AgSn8Sb (C222) by MACE-MPA-0 (machine-learned potential) -> formation energy per atom 0.06 eV per atom
In$_2$Co$_3$ (P$\bar{3}$m1, trigonal) by vdW-DF-cx (remark: not the ground state) -> formation energy per atom 0.25 eV per atom
Ga$_4$InP$_4$Sb (R3m, rhombohedral) by DFT (PBE) (remark: doubtful: it includes the strain energy of another functional's geometry) -> formation energy per atom -0.27 eV per atom
Nb$_2$O$_5$ (P2/m, monoclinic) by MACE-MPA-0+D3(BJ) (machine-learned potential) (remark: doubtful) -> formation energy per atom -2.68 eV per atom; vs expt.: formation enthalpy -2.812 eV/atom (high-temperature form, 298 K)
Nb$_2$Ta$_2$AsP$_3$ (Cm, monoclinic) by PET-MAD-S 1.6 (machine-learned potential) -> formation energy per atom -0.97 eV per atom
MnBaS$_3$ (P6$_3$/mmc, hexagonal) by DFT (PBEsol) -> formation energy per atom -1.26 eV per atom
4H-GeC (P63mc), started as P63mc by r2SCAN meta-GGA -> formation energy per atom 0.31 eV per atom
NaCoTi2O6 (P4mm) by PBE+U -> formation energy per atom -2.66 eV per atom
2H-SiC (P6$_3$mc, hexagonal), started as wurtzite by LAK (remark: doubtful: it includes the strain energy of another functional's geometry) -> formation energy per atom -0.30 eV per atom; vs expt.: SiC (β, cubic, F-43m): formation enthalpy -65.3 kJ/mol (298 K)
SnBaCl$_4$ (R$\bar{3}$m, rhombohedral) by WC (remark: doubtful: it includes the strain energy of another functional's geometry) -> formation energy per atom -1.81 eV per atom
RuTiW$_2$O$_8$ (Cm, monoclinic) by DFT-LDA (remark: doubtful: it includes the strain energy of another functional's geometry) -> formation energy per atom -2.29 eV per atom
Hg$_3$Cd$_5$Te$_8$ (Pm, monoclinic), Pm order with 54% unlike pairs by r2SCAN meta-GGA -> formation energy per atom -0.42 eV per atom